MS1 gives ScTiN (space group #187) a calculated band gap Eg of 0.00 eV.
r2SCAN predicts that Rb2SCl4IBr (space group #107) has a calculated band gap Eg of 1.59 eV.
HSE06 gives ScPtCu2 (space group #123) (at 10 GPa) a calculated band gap Eg of 0.00 eV.
LDA predicts that VCu2 (space group #71) has a calculated band gap Eg of 0.00 eV.